| crystal | space group | case | functional | true stress σ at a tensile strain of 12.5% [GPa] | true stress σ at a tensile strain of 13.8% [GPa] | true stress σ at a tensile strain of 15% [GPa] |
|---|---|---|---|---|---|---|
| Mo | Im-3m | stretched along [100] with all other stress components relaxed to a constant 2 GPa hydrostatic tension, stress and strain in excess of their hydrostatic values | RPBE | 26.8 | 26.4 | 25.4 |